Calculated properties

Si4O5N2-on-silicon system with (001) substrate orientation, O atom (bonded to 2 Si at 1.62 to 1.64 Å with an angle of 167°; 5.4 Å from the defect's centre; 0.5 Å into the amorphous Si4O5N2 from the interface) at an N vacancy (charge 0; spin moment 1 μB; 1.6 Å into the amorphous Si4O5N2 from the interface) in a stack
functional: PBEsol ΔSCF on HSE06 geometries
remark: atoms' shifts narrowly missed their lab check; one small model of the interface; the mean of any spin-split line; the carrier is trapped on other atoms nearby
EB − ⟨EB⟩ for O 1s (average taken inside the amorphous Si4O5N2 without the defect): -0.93 eV